Computed values

1. CoFe (#65), uniaxially strained by +4.5% along [100]: PET-OMat-S (machine-learned potential) E_strain 8.331 meV/atom, uniaxial stress (tension positive) 5.115 GPa
2. KLiNb₂O₆ (#155), pressure: 3 GPa: DFT-PBEsol lattice parameter a 5.428 Å, cell parameter along the c axis 13.68 Å, mass per unit volume 4.677 g/cc, mean nearest-neighbour (NN) spacing 2.051 Å, d_min(K–first shell) 2.529 Å, maximum first-shell bond length around potassium 2.900 Å
3. BaSrW₂O₆ (#123): PET-OMat-S (machine-learned potential) cell volume per atom 14 Å3/atom
4. AgHF₂ (#166): PBEsol+D3(BJ) theoretical lowest direct band-gap energy E_dir 1.371 eV
5. CaF2-type NiSi₂, pressure: 3 GPa: DFT-PBEsol lowest optical phonon frequency at Γ (imaginary shown as negative) 324.7 cm⁻¹
6. Pb₄SnTe₅ (#12), biaxially strained by -0.5% in the (100) plane: PW91 theoretical lowest direct band-gap energy E_dir 0.543 eV [experiment: Pb0.8Sn0.2Te (alloy, Fm-3m): band gap = 0.21 eV (300 K, p-type, near-surface region, from extrapolation of capacitance curve, electrolyte capacitance-voltage)]
7. CoAuNi₂Si₄ (#6), biaxially strained by -3% in the (001) plane: DFT (r2SCAN) N(E) within ~0.2 eV of E_F 0.321 states/eV per atom, E_strain 22.17 meV/atom, mean in-plane stress σ_∥ (positive = tensile) -9.497 GPa
8. Li₃PS₄ (#121), uniaxially strained by -1% along [110]: DFT-PBEsol lattice parameter a 5.520 Å, cell parameter along the c axis 10.03 Å, mass per unit volume 1.956 g/cc, mean nearest-neighbour (NN) spacing 2.191 Å, d_min(P–first shell) 2.053 Å, maximum first-shell bond length around phosphorus 2.054 Å